First-principles data

monoclinic zirconium(IV) oxide, complex of a Ta dopant on a Zr site and a Cl dopant on an O site, charge -1, spin 1/2, on the O site with 3 Zr at a mean 2.09 Å, about C1 symmetry | DD-PBE0 on HSE06 geometries (remark: this charge is never the stable one) | net spin magnetization summed over all Cl sites: 0.03 electrons | net spin magnetization summed over all O sites: 0.23 electrons | net spin magnetization summed over all Ta sites: 0.69 electrons | net spin magnetization summed over all Zr sites: 0.05 electrons